DFT results

r2SCAN meta-GGA gives Ba4Ir6O19 [I23] a maximum magnetic moment on an individual atom of 0.43 μ_B, a magnetisation μ_0M of 0.00 T and an energy of the lowest non-ferromagnetic order relative to the ferromagnetic state of -8 meV per magnetic atom.
r2SCAN meta-GGA gives RbBa2PBr2 [No. 194] a formation enthalpy of -1.89 eV/atom.
r2SCAN meta-GGA gives a (111) slab of Cr3Se4 [No. 227] an E_vac − E_F of 5.08 eV.
HSE06 hybrid DFT gives FeIrP6 [No. 12] a computed E_gap of 0.00 eV.
r2SCAN meta-GGA gives Cr3B2 [No. 65] a bulk modulus B_0 of 212 GPa.
r2SCAN+U+rVV10 predicts that LiCuO2 [No. 14] has a bulk modulus B_0 of 97 GPa.
r2SCAN meta-GGA predicts that Sr7Mg5Si8O28 [P1] has a theoretical density of 3.58 g/cm³, an energy above the convex hull of competing phases of 27 meV/atom and a cohesive energy of 6.07 eV/atom.
r2SCAN meta-GGA gives SrNdGaO4 [No. 33] (remark: 4f levels left out) a computed minimum vertical gap between the valence and conduction bands of 4.33 eV.
r2SCAN meta-GGA predicts that Sc3Ni6Si2 [No. 229] has a mean formation energy of a set of vacancies of 1.94 eV.
TASK predicts that cubic strontium zirconium trioxide has a computed TASK band gap indirectness (E_dir − E_g) of 0.25 eV.
r2SCAN meta-GGA predicts that SrPtO3 [Cmcm] has a mean atomic volume of 12.5 Å³/atom.
HSE06 hybrid DFT predicts that NaAs [No. 14] has a computed minimum vertical gap between the valence and conduction bands of 1.27 eV and a computed electronic band gap E_g with SOC included of 1.21 eV.
r2SCAN+rVV10 gives Cs2Mg25Te26 [No. 115] a computed E_gap of 1.95 eV.
r2SCAN+rVV10 gives Mg10(CN2)9Cl2 [No. 164] a mean atomic volume of 11.6 Å³/atom.
r2SCAN meta-GGA predicts that FeIr4 [No. 87] has a formation enthalpy of -0.08 eV/atom.
r2SCAN meta-GGA gives CaLuCuS3 [No. 62] a bulk modulus B_0 of 66 GPa.
r2SCAN meta-GGA gives BaW24Al6B24 [No. 111] a shear modulus G of 135 GPa and a Young's modulus of 327 GPa.
RPBE gives a (111) slab of CrB-type nickel monoboride a hydrogen adsorption energy calculated with the RPBE functional of -0.26 eV.
r2SCAN meta-GGA predicts that a (001) slab of Ru3Pt2 [No. 129] has a non-dissociative H2O adsorption energy with the r2SCAN functional of -0.30 eV.
HSE06 hybrid DFT predicts that ZnGeMoO6 [No. 113] has a computed minimum vertical gap between the valence and conduction bands of 5.08 eV, a computed electronic band gap E_g with SOC included of 4.99 eV, a theoretical density of 4.30 g/cm³ and an energy above the convex hull of competing phases of 154 meV/atom.
r2SCAN meta-GGA predicts that ZrTa2Tl [Cmcm] (no spin) has a formation enthalpy of 0.05 eV/atom.
r2SCAN meta-GGA gives LiSrBiMoO6 [Pna21] a net spin moment of 0.00 Bohr magnetons per atom.
r2SCAN meta-GGA gives a (311) slab of ScMnCo2 [No. 225] an E_vac − E_F of 3.38 eV.
HSE06 hybrid DFT predicts that NaSrBiO3 [No. 14] has a computed minimum vertical gap between the valence and conduction bands of 3.66 eV.